Crystal & System & Method & Length of the shortest Li–O bond at the defect center [Å] \\
\hline
monoclinic hafnium(IV) oxide & substitutional lithium impurity at the hafnium site (Li$_{Hf}$), charge -3, C1 symmetry & RPBE at r2SCAN's lattice & 1.944 \\